Task: estimate the r²SCAN result for an O atom (bonded to 1 In and 2 Ga; 2.89 Å from the defect) at interstitial H (charge -1; as a hydroxyl; nearest metals Ga at 2.5 Å, Zn at 2.7 Å, In at 3.0 Å, In at 3.2 Å and Zn at 3.6 Å) in InGaZnO<sub>4</sub> in the amorphous phase (remark: not checked against measurements; a learned potential made the glass; metals trap two of the electrons, and in HSE06 such forms are almost never as stable as charge +1; includes a lasting rearrangement of the glass; without the cell's charged background, about 0.2 eV higher per unit of positive charge; with the core hole its sign may differ).
Answer: initial-state O 1s binding-energy shift (relative to its element's mean in the defect-free film) 0.23 eV and initial-state O 1s binding-energy shift (relative to the same atom without the defect) -0.01 eV

Task: estimate the r²SCAN result for an O atom (bonded to 2 Ga and 1 Zn; 2.73 Å from the defect) at an O vacancy holding one H (charge +1; as H on metal; the missing O was bonded to 2 Ga and 2 Zn; nearest metals Ga at 1.8 Å, Ga at 2.3 Å, Zn at 2.3 Å, Zn at 2.5 Å and Zn at 3.2 Å) in amorphous In-Ga-Zn-O (In:Ga:Zn = 1:3:6) (remark: not checked against measurements; a learned potential made the glass; without the cell's charged background, about 0.2 eV higher per unit of positive charge; with the core hole its sign may differ).
Answer: initial-state O 1s binding-energy shift (relative to its element's mean in the defect-free film) 0.26 eV and initial-state O 1s binding-energy shift (relative to the same atom without the defect) 0.29 eV